Simulation summary

homogeneous gas reaction in which RhCl3 oxidatively adds H2S to afford RhH(SH)Cl3 / ωB97X-D3(BJ) / internuclear distance of the reacting S–H bond in the second reactant 1.34 angstrom / second-reactant Mayer bond order for the S–H bond that undergoes reaction 0.99 / Hirshfeld atomic charge q(S) in the second reactant -0.13 e